DFT results

Pt₃ZnSb₂ [No. 63] by MACE-MPA-0 (machine-learned potential) => GH 29.88 GPa, aggregate Young's modulus Y (VRH) 82.04 GPa, ν_VRH 0.373, longitudinal wave velocity of the polycrystalline aggregate 3.432 km/s, transverse sound velocity vt of the polycrystalline aggregate 1.546 km/s, θD^el 191.9 K
Hf₂Fe₆B [No. 225] by PET-OMat-S (machine-learned potential) => GH 19.96 GPa, aggregate Young's modulus Y (VRH) 57.40 GPa, stiffness matrix element C11 157.8 GPa, stiffness matrix element C12 152.2 GPa, stiffness matrix element C44 53.91 GPa, ν_VRH 0.438
2H-WS2 [P63/mmc] by r2SCAN+rVV10 => GH 43.33 GPa, aggregate Young's modulus Y (VRH) 105.2 GPa, stiffness matrix element C11 255.7 GPa, stiffness matrix element C12 59.70 GPa, stiffness matrix element C13 10.53 GPa [experiment: WS2 (P63/mmc): Young's modulus 302.4 GPa (monolayer)]
SrHg2Sn2 [P21/m] by PET-OMat-S (machine-learned potential) => GH 8.93 GPa, aggregate Young's modulus Y (VRH) 24.88 GPa, ν_VRH 0.392, longitudinal wave velocity of the polycrystalline aggregate 2.490 km/s, transverse sound velocity vt of the polycrystalline aggregate 1.048 km/s, θD^el 114.0 K
MgIn2S3 [P-3m1] by PET-OMat-S (machine-learned potential) => GH 27.06 GPa, aggregate Young's modulus Y (VRH) 70.49 GPa, stiffness matrix element C11 97.53 GPa, stiffness matrix element C12 39.40 GPa, stiffness matrix element C13 41.04 GPa, stiffness matrix element C33 97.01 GPa
Mo2SSe3 [P3m1] by rev-vdW-DF2 => GH 36.76 GPa, aggregate Young's modulus Y (VRH) 89.15 GPa, stiffness matrix element C11 187.6 GPa, stiffness matrix element C12 44.73 GPa, stiffness matrix element C13 12.01 GPa
NaLi₂AcSb₂ [No. 164] by PET-OMat-S (machine-learned potential) => GH 28.78 GPa, aggregate Young's modulus Y (VRH) 68.32 GPa, stiffness matrix element C11 79.26 GPa, stiffness matrix element C12 15.91 GPa, stiffness matrix element C13 17.58 GPa, stiffness matrix element C33 67.54 GPa
Fe₃Mn₂ [No. 139] by MEAM (force field) => GH 69.70 GPa, aggregate Young's modulus Y (VRH) 182.0 GPa, stiffness matrix element C11 210.4 GPa, stiffness matrix element C12 130.7 GPa, stiffness matrix element C13 126.5 GPa, stiffness matrix element C33 217.7 GPa
Hf2PtS6 [R-3], on the lattice of Hf2PtSe6 by r2SCAN+D3(BJ) => GH 13.36 GPa, aggregate Young's modulus Y (VRH) 30.87 GPa, stiffness matrix element C11 93.48 GPa, stiffness matrix element C12 21.31 GPa, stiffness matrix element C13 -1.27 GPa
TiFeGa [No. 107], on the lattice of VFeGa by PET-OMat-S (machine-learned potential) => GH 43.30 GPa, aggregate Young's modulus Y (VRH) 120.4 GPa, stiffness matrix element C11 207.2 GPa, stiffness matrix element C12 154.6 GPa, stiffness matrix element C13 185.3 GPa, stiffness matrix element C33 205.1 GPa
Ti2CoSb [P21/m] by PET-OMat-S (machine-learned potential) => GH 56.47 GPa, aggregate Young's modulus Y (VRH) 145.6 GPa, ν_VRH 0.289, longitudinal wave velocity of the polycrystalline aggregate 5.334 km/s, transverse sound velocity vt of the polycrystalline aggregate 2.905 km/s, θD^el 374.1 K
AlRuO₃ [No. 221] by MACE-MPA-0 (machine-learned potential) => GH 14.83 GPa, aggregate Young's modulus Y (VRH) 43.14 GPa, stiffness matrix element C11 183.6 GPa, stiffness matrix element C12 142.8 GPa, stiffness matrix element C44 11.97 GPa, ν_VRH 0.454
Co₂IrAl₄ [No. 166], on the lattice of Co2NiAl4 by MACE-MPA-0 (machine-learned potential) => GH 109.3 GPa, aggregate Young's modulus Y (VRH) 280.6 GPa, stiffness matrix element C11 377.5 GPa, stiffness matrix element C12 145.4 GPa, stiffness matrix element C13 134.9 GPa, stiffness matrix element C33 361.2 GPa
NiCu₂Al₄ [No. 65], on the lattice of IrCu2Al4 by HSEsol (remark: doubtful: the k-mesh, or the interpolation on it, may be too coarse) => GH 79.02 GPa, aggregate Young's modulus Y (VRH) 190.3 GPa
SnTiBr₆ [No. 12], on the lattice of SnZrBr6 by PET-OMat-S+D3(BJ) (machine-learned potential) => GH 7.44 GPa, aggregate Young's modulus Y (VRH) 18.45 GPa, ν_VRH 0.240
HfOs4Zn2Ge [P4/mmm] by MACE-MPA-0 (machine-learned potential) => GH 98.49 GPa, aggregate Young's modulus Y (VRH) 260.6 GPa, stiffness matrix element C11 368.5 GPa, stiffness matrix element C12 150.7 GPa, stiffness matrix element C13 196.2 GPa, stiffness matrix element C33 396.7 GPa